1. β-NaS (P63/mmc): GGA-PBEsol incompressibility 28 GPa
2. AgAl6 (R-3m): GGA-PBEsol incompressibility 89 GPa
3. Mg$_3$Ag$_2$Ga$_9$ (No. 71): PET-OMAD-S (machine-learned potential) incompressibility 62 GPa
4. ZnVO$_3$ (No. 2): GGA-PBEsol incompressibility 58 GPa
5. RbTlIn2I2Cl2 (P2/m): HSE incompressibility 14 GPa
6. Sc$_4$ZrRu$_5$ (No. 123): PET-OMAD-S (machine-learned potential) incompressibility 147 GPa
7. Mg$_{15}$Rh$_3$Cu$_2$Hg (No. 12): r²SCAN incompressibility 60 GPa
8. Co$_3$Ni (No. 139): SevenNet-l3i5 (machine-learned potential) incompressibility 190 GPa
9. Co2Ni (I41/amd): GGA-PBEsol incompressibility 241 GPa
10. Rh$_4$PtGa$_5$ (No. 123): MACE-MPA-0 (machine-learned potential) incompressibility 183 GPa
11. Hf$_3$Co$_2$CuAu$_2$ (No. 40): PET-OMat-S (machine-learned potential) incompressibility 148 GPa
12. Mo$_5$Al (No. 12): r²SCAN incompressibility 235 GPa
13. SrMn$_2$SiGe (No. 63): GGA-PBEsol (remark: doubtful: it relaxed to a cell whose proportions differ from the given one's by over 8%) incompressibility 79 GPa
14. Na$_3$Ba$_3$As$_2$Bi (No. 189): GGA-PBEsol incompressibility 31 GPa
15. Co$_4$ZnGa$_3$ (No. 123): r²SCAN incompressibility 198 GPa
16. BaSr$_2$SnO (No. 123): GGA-PBEsol incompressibility 46 GPa